Calculated properties

crystal & case & theory & remark & result \\
\hline
amorphous InGaZnO4 of low density (5.24 g/cm³) & O atom (bonded to 1 In, 1 Ga and 1 Zn at 1.80 to 2.09 Å), defect-free, quenched sample 6 & DFT-r2SCAN & such values missed their lab check; a learned potential made the glass; the sign means little, as η is near 1 & C_Q(¹⁷O) 4.62 MHz; quadrupolar asymmetry 0.94 \\
amorphous SiO2 with 4.1 OH per nm² & inhibitor layer of (dimethylamino)dimethyl(3,3,3-trifluoropropyl)silane (bound by SiMe2(C2H4CF3)(NMe2) + H* → SiC5H10F3* + C2H7N), 1.45 nm² cell & ωB97M-V//r2SCAN+rVV10 & r2SCAN+rVV10 missed its lab check on layers' densities and losses; one patch of a glass that a learned potential made; the slab has a lower form & ΔE$_{rxn}$ per added molecule, 0 → 0.7 nm⁻² -1.24 eV; ΔE$_{rxn}$ per added molecule, 0.7 → 1.4 nm⁻² -1.24 eV; ΔE$_{rxn}$ per added molecule, 1.4 → 2.1 nm⁻² -1.09 eV; ΔE$_{rxn}$ per added molecule, 2.1 → 2.8 nm⁻² -0.73 eV \\